DFT results

Within GGA-PBEsol, NaSbSe2 (C2/c) is found to have an isotropic shear modulus μ (Hill approximation) of 16.43 GPa, a Hill-averaged Young's modulus of 40.34 GPa, a Poisson's ratio (Voigt–Reuss–Hill average) of 0.228, a polycrystalline P-wave velocity of 3.083 km/s, a S-wave velocity of the polycrystalline material of 1.830 km/s and a Debye temperature from elastic wave velocities of 204.7 K.